{"formula": "sillenite Bi12AlO20", "xc": "r²SCAN", "occupation n_2p per O atom": 5.0, "mean energy of the filled oxygen 2p states measured from the Fermi level [eV]": -2.27}
{"formula": "BeSb2", "sg": "C2/c", "xc": "r2SCAN+rVV10", "E(VB) − E(VB−1) [eV]": 0.00}
{"formula": "ordered Mg0.5Zn0.5S", "sg": "Cm", "xc": "r²SCAN", "elastic shear modulus [GPa]": 26.6, "E [GPa]": 70.7, "Poisson's coefficient ν": 0.33, "calculated density [g/cc]": 3.03, "bulk modulus under hydrostatic loading [GPa]": 68.3, "universal anisotropy index A^U": 1.1}
{"formula": "CoNi2Sn4", "sg": "R-3m", "xc": "r²SCAN", "occupation n_3d per Co atom": 7.9, "mean energy of the filled cobalt 3d states measured from the Fermi level [eV]": -2.04, "occupation n_3d per Ni atom": 8.9, "mean energy of the filled nickel 3d states measured from the Fermi level [eV]": -2.22, "occupation n_5s per Sn atom": 1.5, "mean energy of the filled tin 5s states measured from the Fermi level [eV]": -7.55}
{"formula": "alpha-magnesium pyrophosphate", "xc": "r²SCAN", "formation enthalpy [eV atom⁻¹]": -2.77}
{"formula": "Hf2RuPd", "sg": "Fm-3m", "xc": "r²SCAN", "electronic DOS at the Fermi energy [per eV per atom]": 0.71}
{"formula": "SrCaCuGeSi2", "sg": "Fmmm", "xc": "r²SCAN", "CIELAB lightness": 71, "colour parameter a*": -1, "CIE 1976 b* coordinate": -4, "C* value in CIELAB color space": 4}
{"formula": "CuNpF6", "sg": "P-1", "xc": "r²SCAN", "m_h at 7° to the (100) plane normal [mₑ]": 2.9, "effective mass of holes at 19° to the c-axis [mₑ]": 14, "hole effective mass at 18° from the b axis [mₑ]": 19}
{"formula": "Ti3MoGa2", "sg": "Cmmm", "xc": "r²SCAN", "elastic stiffness C11 [GPa]": 235, "elastic stiffness C12 [GPa]": 79.2, "elastic stiffness C13 [GPa]": 129, "elastic stiffness C22 [GPa]": 269, "elastic stiffness C23 [GPa]": 107, "elastic stiffness C33 [GPa]": 207}
{"formula": "C8H16N6NiO4", "sg": "P2_1/c", "xc": "r2SCAN+rVV10", "N–H nearest-neighbor distance [Å]": 1.01, "C–H nearest-neighbor distance [Å]": 1.09, "C–N nearest-neighbor distance [Å]": 1.31, "C–O nearest-neighbor distance [Å]": 1.35, "Ni–N nearest-neighbor distance [Å]": 1.85}
{"formula": "Ca2AlTaO6", "sg": "I4/m", "xc": "r2SCAN shifted to the HSE06 gap", "direct absorption onset at α = 1 μm⁻¹ [eV]": 5.76, "calculated absorption edge offset above E_g [eV]": 0.15, "direct absorption onset at α = 10 μm⁻¹ [eV]": 6.20, "absorption coefficient at 589 nm from direct transitions [per μm]": 0.00, "ideal solar cell efficiency for a 0.5 μm thick absorber with direct absorption only [%]": 0.0}
{"formula": "HfTaCAs", "sg": "P-3m1", "xc": "r²SCAN", "electronic DOS at the Fermi energy [per eV per atom]": 0.15}